{"formula": "HfNb2N", "sg": "P4/nmm, No. 129", "case": "(101) facet, 9.3 Å slab", "xc": "optB88-vdW", "mean density of states in a window of roughly ±0.2 eV centred on EF [states/eV per atom]": 0.882}
{"formula": "MnGaGe", "sg": "I4/mmm, No. 139", "case": "(001) facet, 23.0 Å slab", "xc": "HSE06", "mean density of states in a window of roughly ±0.2 eV centred on EF [states/eV per atom]": 0.308, "spin polarization near the Fermi level [%]": -16.94, "maximum spin magnetic moment on a single atom [Bohr magnetons]": 3.652}